DFT-PBEsol predicts that Ti2Ir5Mn (space group Amm2) has a volume per atom of 14.0 Å³/atom.